First-principles data

An S atom (in a molecule with no bond to the surface; bonded to 3 O and C) of intact adsorbed MeSO3H on amorphous HfO2 with 6.7 OH per nm² (coverage 0.84 per nm²) was studied in r2SCAN+rVV10 (remark: one small patch, and a learned potential made the glass; at best metastable, as a reacted form is lower), where its shortest S–O bond length equals 1.43 Å, its longest S-O bond distance equals 1.56 Å, its sulfur–carbon bond length equals 1.77 Å and its height z (z = 0 at the top heavy atom of the adsorbate-free surface) equals -0.1 Å.
amorphous indium gallium oxide (In:Ga = 3:1 in atomic ratio) with interstitial hydrogen (sample #8, 180 atoms) was studied in HSE06 + transition-state theory with r2SCAN prefactors (remark: a learned potential made the glass; the activation energy is too high, to judge by measurements), where its log10 of the defect diffusivity in cm²/s, charge +1, 100 °C equals -20.6, its log10 of the defect diffusivity in cm²/s, charge +1, 200 °C equals -16.6, its log10 of the defect diffusivity in cm²/s, charge +1, 300 °C equals -14.0 and its log10 of the defect diffusivity in cm²/s, charge +1, 400 °C equals -12.1.